compound	space group	theory	result
LaCu₃Ga₂Rh₂O₁₂	No. 201	r²SCAN	volumetric mass density 7.14 g/cm3; decomposition energy (negative if stable) 7 meV atom⁻¹; cohesive energy 4.84 eV atom⁻¹
Pb2Sc4HfO12	P-1	r²SCAN	volumetric mass density 6.92 g/cm3; decomposition energy (negative if stable) 28 meV atom⁻¹